We ran transition-state theory on optB88-vdW//r2SCAN+rVV10 on the reaction O-H* + Mo(C6H6)2 → O-Mo(C6H6)(C6H6·H)* on amorphous WO3 with 4.1 OH/nm² (model of the native oxide on W) (surface cell area 1.46 nm², p = 10 Pa) (remark: r2SCAN+rVV10 missed its lab check on sticking probabilities; a lower path may exist; a spin crossing wasn't calculated; an electron probably moves on adsorption; may be too low, as electrons probably enter the slab's coarsely sampled conduction band; one patch of a glass that a learned potential made; the adsorbed molecule is an ion; the path was followed in a higher electronic state; with estimated vibrations) and found that its log10 of the rate constant of the reaction from the adsorbed state in s⁻¹ (250 °C) is 1.5.

We ran transition-state theory on optB88-vdW//r2SCAN+rVV10 on the reaction BuNH2 → C4H10N* + H* (by N-H scission, with the H going to the surface's N; BuNH2 = butylamine) on pristine TiN(100) (surface cell area 1.16 nm², p = 10 Pa) (remark: r2SCAN+rVV10 missed its lab check on sticking probabilities) and found that its log10 of the rate constant of the reaction from the adsorbed state in s⁻¹ (250 °C) is 3.7.

When the reaction HfCp2Cl2 → Hf(C5H5)2Cl* + Cl* (HfCp2Cl2 = dichlorobis(cyclopentadienyl)hafnium) on clean Cu(111) (surface cell area 0.88 nm², p = 10 Pa) is calculated with transition-state theory on optB88-vdW//r2SCAN+rVV10 (remark: r2SCAN+rVV10 missed its lab check on sticking probabilities), the log10 of the rate constant of the reaction from the adsorbed state in s⁻¹ (250 °C) is 6.5.

We ran transition-state theory on ωB97M-V//r2SCAN+rVV10 on the reaction N-H* + Ru(dmbd)(CO)3 → N-Ru(CO)3(dmbd·H)* (Ru(dmbd)(CO)3 = tricarbonyl(2,3-dimethylbutadiene)ruthenium) on AlN(0001), with NH2 on three in four of the top Al atoms and NH3 on the rest (1.00 nm² cell, gas at 10 Pa) (remark: r2SCAN+rVV10 missed its lab check on sticking probabilities; the polar slab has an unscreened field; with estimated vibrations) and found that its log10 of the rate constant of the reaction from the adsorbed state in s⁻¹ (250 °C) is -11.7.

We ran transition-state theory on optB88-vdW//r2SCAN+rVV10 on the reaction RuO4 → RuO3* + O* on model Ru native oxide: disordered RuO2 overlayer on Ru(0001), 3.8 OH per nm² (surface cell area 1.57 nm², p = 10 Pa) (remark: r2SCAN+rVV10 missed its lab check on sticking probabilities; a structure isn't fully relaxed; includes a rearrangement of the surface; its electronic state is in doubt; one patch of a glass that a learned potential made; with estimated vibrations) and found that its log10 of the rate constant of the reaction from the adsorbed state in s⁻¹ (250 °C) is 7.7.

We ran transition-state theory on HSE06-D3(BJ)//r2SCAN+rVV10 on the reaction O-H* + SiMe3(NMe2) → O-SiMe3* + HNMe2 (SiMe3(NMe2) = (dimethylamino)trimethylsilane) on wurtzite ZnO(0001) surface hydroxylated with 5.6 OH/nm² at bridging sites (surface cell area 1.08 nm², p = 10 Pa) (remark: r2SCAN+rVV10 missed its lab check on sticking probabilities; a lower path may exist; includes a rearrangement of the surface; the polar slab has an unscreened field; with estimated vibrations) and found that its log10 of the rate constant of the reaction from the adsorbed state in s⁻¹ (250 °C) is 3.5.

We ran transition-state theory on rev-vdW-DF2//r2SCAN+rVV10 on the reaction [C2H5O]* + Hf(NMe2)4 → NMe2* + [C2H5O]Hf(NMe2)3 (Hf(NMe2)4 = tetrakis(dimethylamido)hafnium) at a full inhibitor layer of ethanol (bound by EtOH → C2H5O* + ½ H2; 5.9 per nm²), less one molecule per cell, on clean Mo(110) (surface cell area 1.54 nm², p = 10 Pa) (remark: not checked against measurements; from a constrained structure, not a true saddle; the reference layer relaxed to a lower form; the top may be a constrained point on the way into the layer; with estimated vibrations) and found that its log10 of the rate constant of the reaction from the adsorbed state in s⁻¹ (250 °C) is -15.2.

We ran transition-state theory on optB88-vdW//r2SCAN+rVV10 on the reaction iPrOH → OiPr* + H* (by O-H scission, opening one of the surface's Si-O bonds; iPrOH = isopropanol) on SiOCH model surface of methylated a-SiO2 (2.8 Si-CH3/nm², 1.4 OH/nm²) (surface cell area 1.45 nm², p = 10 Pa) (remark: r2SCAN+rVV10 missed its lab check on sticking probabilities; one patch of a glass that a learned potential made; the slab may have a lower form; with estimated vibrations) and found that its log10 of the rate constant of the reaction from the adsorbed state in s⁻¹ (250 °C) is -2.0.

When the reaction [C4H9S]* + Ru(C6H6)(chd) → [C4H9S]Ru(C6H6)* + chd (Ru(C6H6)(chd) = (benzene)(1,3-cyclohexadiene)ruthenium) at a full inhibitor layer of butanethiol (bound by BuSH → C4H9S* + ½ H2; 5.7 per nm²), less one molecule per cell, on bare Ru(0001) (1.57 nm² cell, gas at 10 Pa) is calculated with transition-state theory on optB88-vdW//r2SCAN+rVV10 (remark: not checked against measurements; from a constrained structure, not a true saddle; with estimated vibrations), the log10 of the rate constant of the reaction from the adsorbed state in s⁻¹ (250 °C) is -23.3.

When the reaction MoCl5 → MoCl4* + Cl* at a full inhibitor layer of ethanol (bound by EtOH + OH* → C2H5O* + H2O; 5.4 per nm²) on a-Al2O3 with an OH site density of 7.2 sites/nm² (surface cell area 1.11 nm², p = 10 Pa) is calculated with transition-state theory on optB88-vdW//r2SCAN+rVV10 (remark: not checked against measurements; from a constrained structure, not a true saddle; one patch of a glass that a learned potential made; the slab has a lower form; the top may be a constrained point on the way into the layer; with estimated vibrations), the log10 of the rate constant of the reaction from the adsorbed state in s⁻¹ (400 °C) is 4.4.

When the reaction C5H13O2Si* + H2 → C5H14O2Si + H* at a full inhibitor layer of trimethoxy(propyl)silane (bound by Si(nPr)(OMe)3 + H* → SiC5H13O2* + CH4O; 2.0 per nm²) on a-TiO2 with an OH site density of 4.1 sites/nm² (surface cell area 1.46 nm², p = 10 Pa) is calculated with transition-state theory on ωB97M-V//r2SCAN+rVV10 (remark: r2SCAN+rVV10 missed its lab check on layers' densities and losses; one patch of a glass that a learned potential made), the log10 of the rate constant of the reaction from the adsorbed state in s⁻¹ (250 °C) is -11.6.

When the reaction N-H* + Hf(MeCp)2Me2 → N-Hf(MeCp)2Me* + CH4 (Hf(MeCp)2Me2 = dimethylbis(methylcyclopentadienyl)hafnium) at a full inhibitor layer of acetic acid (bound by AcOH + NH2* → C2H3O2* + NH3; 4.3 per nm²), less one molecule per cell, on a-Si3N4 with an areal density of 4.3 per nm² for NH2 and 4.3 per nm² for NH (surface cell area 1.16 nm², p = 10 Pa) is calculated with transition-state theory on rev-vdW-DF2//r2SCAN+rVV10 (remark: not checked against measurements; crowded by its periodic images; its edge-sharing tetrahedra may be unusually reactive; one patch of a glass that a learned potential made; the slab has a lower form; with estimated vibrations), the log10 of the rate constant of the reaction from the adsorbed state in s⁻¹ (250 °C) is -5.6.

When the reaction [C2H3O2]* + Hf(NMe2)4 → NMe2* + [C2H3O2]Hf(NMe2)3* (Hf(NMe2)4 = tetrakis(dimethylamido)hafnium) at a full inhibitor layer of acetic acid (bound by AcOH + OH* → C2H3O2* + H2O; 4.5 per nm²), less one molecule per cell, on hydroxylated m-ZrO2(-111) with 4.5 bridging OH/nm² (surface cell area 1.33 nm², p = 10 Pa) is calculated with transition-state theory on ωB97M-V//r2SCAN+rVV10 (remark: not checked against measurements; an unconfirmed saddle; with estimated vibrations), the log10 of the rate constant of the reaction from the adsorbed state in s⁻¹ (250 °C) is 1.9.

When the reaction Hf(NEtMe)4 → Hf(NEtMe)3* + NEtMe* (Hf(NEtMe)4 = tetrakis(ethylmethylamido)hafnium) at a full inhibitor layer of 3-hexyne (bound by hexyne → C6H9* + ½ H2; 3.4 per nm²), less one molecule per cell, on clean W(110) (surface cell area 1.48 nm², p = 10 Pa) is calculated with transition-state theory on rev-vdW-DF2//r2SCAN+rVV10 (remark: not checked against measurements; from a constrained structure, not a true saddle; with estimated vibrations), the log10 of the rate constant of the reaction from the adsorbed state in s⁻¹ (250 °C) is -37.6.

When the reaction O-H* + HfCp2Cl2 → O-Hf(C5H5)Cl2* + CpH (HfCp2Cl2 = dichlorobis(cyclopentadienyl)hafnium) at a full inhibitor layer of (dimethylamino)trimethylsilane (bound by SiMe3(NMe2) + H* → SiC3H9* + C2H7N; 2.5 per nm²), less one molecule per cell, on a-HfO2 with an OH site density of 6.7 sites/nm² (surface cell area 1.19 nm², p = 10 Pa) is calculated with transition-state theory on optB88-vdW//r2SCAN+rVV10 (remark: not checked against measurements; from a constrained structure, not a true saddle; one patch of a glass that a learned potential made; with estimated vibrations), the log10 of the rate constant of the reaction from the adsorbed state in s⁻¹ (250 °C) is -11.9.

When the reaction RuCp2 → Ru(C5H5)* + C5H5* (RuCp2 = bis(cyclopentadienyl)ruthenium) on wurtzite CoO(0001) with 5.7 bridging OH per nm² (a model of native cobalt oxide) (surface cell area 1.40 nm², p = 10 Pa) is calculated with transition-state theory on optB88-vdW//r2SCAN+rVV10 (remark: r2SCAN+rVV10 missed its lab check on sticking probabilities; a lower path may exist; the saddle covers only part of the step; this method nearly closes the oxide's gap; with estimated vibrations), the log10 of the rate constant of the reaction from the adsorbed state in s⁻¹ (250 °C) is -7.3.

When the reaction Si-H* + SiH3Cl → Si-SiH2Cl* + H2 on Si(110):H with one Si–H bond per top-layer atom (surface cell area 1.25 nm², p = 10 Pa) is calculated with transition-state theory on optB88-vdW//r2SCAN+rVV10 (remark: r2SCAN+rVV10 missed its lab check on sticking probabilities; with estimated vibrations), the log10 of the rate constant of the reaction from the adsorbed state in s⁻¹ (250 °C) is -9.4.

When the reaction HfCp(NMe2)3 → Hf(NMe2)3* + C5H5* (HfCp(NMe2)3 = (cyclopentadienyl)tris(dimethylamido)hafnium) on bare C54 TiSi2(001) surface (surface cell area 1.57 nm², p = 10 Pa) is calculated with transition-state theory on rev-vdW-DF2//r2SCAN+rVV10 (remark: this method missed its lab check on sticking probabilities; a higher saddle may lie on the way; the adsorbed molecule has a nearly broken bond; the slab has a lower form; with estimated vibrations), the log10 of the rate constant of the reaction from the adsorbed state in s⁻¹ (250 °C) is 7.2.

We ran transition-state theory on ωB97M-V//r2SCAN+rVV10 on the reaction [C5H13O2Si]* + Ru(tmm)(CO)3 → [C5H13O2Si]Ru(tmm)(CO)2* + CO (Ru(tmm)(CO)3 = tricarbonyl(trimethylenemethane)ruthenium) at a full inhibitor layer of trimethoxy(propyl)silane (bound by Si(nPr)(OMe)3 + H* → SiC5H13O2* + CH4O; 1.6 per nm²) on a-Ta2O5 with an OH site density of 4.7 sites/nm² (surface cell area 1.27 nm², p = 10 Pa) (remark: not checked against measurements; an unconfirmed saddle; one patch of a glass that a learned potential made; the slab has a lower form; with estimated vibrations) and found that its log10 of the rate constant of the reaction from the adsorbed state in s⁻¹ (250 °C) is -3.2.